Calculations on ZrOSe in P2₁3 with an optimally tuned hybrid with spin-orbit coupling yield a calculated band gap of 3.08 eV.